DFT results

DFT-r2SCAN run on Ge/Si(001) heterostructure with an interfacial Ge or Si atom replaced by N, 1.69×10¹⁴ per cm² (remark: another sort of site lies lower) finished: energy difference ΔE for Si-site substitution in bulk-like Si, measured from the main interface site = 0.04 eV, energy of an interstitial in bulk Si relative to the main interface site = -0.16 eV, energy for Si-site substitution in the sixth atomic plane of Si with respect to the main interfacial site = 0.08 eV, energy for Si-site substitution in the third atomic layer of Si with respect to the main interfacial site = 0.00 eV, E_rel of the interface interstitial vs. the main interface site = -0.23 eV, E(Si site, 2nd atomic layer of Si) − E(main interface site) = 0.00 eV
DFT-HSE06 run on Zn-on-Ga or Zn-on-In substitutional defect at the interface of In₀.₂₅Ga₀.₇₅As on (001) GaAs, 1.56×10¹⁴ per cm² finished: energy for Ga-site substitution in the GaAs interior with respect to the main interfacial site = 0.13 eV, impurity energy on the Ga sublattice in the first atomic plane of GaAs, referenced to the principal interfacial site = 0.07 eV, E_rel (Ga site, In₀.₂₅Ga₀.₇₅As atomic layer 2, main interface site = 0) = 0.00 eV, energy for Ga-site substitution in the In₀.₂₅Ga₀.₇₅As interior with respect to the main interfacial site = -0.03 eV
DFT-r2SCAN run on substitutional P on the Ge/Si site at the NiSi₀.₅Ge₀.₅(010)/Si₀.₅Ge₀.₅(001) interface, 1.62×10¹⁴ per cm² (remark: an idealized interface; this method failed its lab check) finished: impurity energy on the Si sublattice in the first atomic plane of NiSi₀.₅Ge₀.₅, referenced to the principal interfacial site = 0.24 eV, E_rel (Ge site, NiSi₀.₅Ge₀.₅ atomic layer 2, main interface site = 0) = 0.00 eV, energy of the impurity replacing Ge in the third atomic layer of NiSi₀.₅Ge₀.₅ with respect to the main interface site = 0.40 eV, energy for Ge-site substitution in the NiSi₀.₅Ge₀.₅ interior with respect to the main interfacial site = 0.32 eV
DFT-r2SCAN run on interfacial aluminum impurity on silicon lattice sites, Er₃Si₅(112̄1) on Si(001), 1.69×10¹⁴ per cm² (remark: another sort of site lies lower; an idealized interface; this method failed its lab check) finished: energy difference ΔE for Si-site substitution in bulk-like Si, measured from the main interface site = 1.03 eV, ΔE (substituting for Si in Si atomic layer 7, with respect to the main interfacial site) = 0.99 eV, energy for Si-site substitution in the third atomic layer of Si with respect to the main interfacial site = 0.74 eV, relative energy when substituting for Si in the first Si atomic layer (main interface site = 0) = 0.16 eV, E_rel (Si site, Er₃Si₅ atomic layer 2, main interface site = 0) = 0.27 eV, energy of the impurity replacing Si in the third atomic layer of Er₃Si₅ with respect to the main interface site = 0.00 eV